First-principles data

With DFT-r2SCAN, we obtain for Nb_Sc in cubic Sc₄C₃ (space group I4̄3d, #220) (1 out of 16) a calculated largest eigenvalue gap in the neighborhood of the Fermi level of 0.395 eV and a calculated HOMO-LUMO energy gap ΔE_HL of 0.000 eV.
With optB88-vdW, we obtain for Au substituting for Pd in Ca2PtPdSn4 (space group Amm2) (1 in 4) (remark: doubtful: it includes the strain energy of another functional's geometry) a substitutional energy of 0.7 eV.